DFT results

We ran HSE on MgLuNO [Pmma] and found that its speed of sound (shear waves, polycrystal) is 2.909 km s⁻¹ and its Debye temperature from elastic constants is 405.1 K.
When intermetallic FeRhAl₂ [P4/mmm] is calculated with HSE, the speed of sound (shear waves, polycrystal) is 4.324 km s⁻¹ and the Debye temperature from elastic constants is 616.8 K.
We ran PET-OMat-S (machine-learned potential) on MoW₅Ru₂C₂N₂ [C2] and found that its speed of sound (shear waves, polycrystal) is 3.018 km s⁻¹ and its Debye temperature from elastic constants is 434.4 K.
When Cd2Mg3ZnS6 [Cm] is calculated with GGA-PBEsol, the speed of sound (shear waves, polycrystal) is 2.375 km s⁻¹ and the Debye temperature from elastic constants is 281.2 K.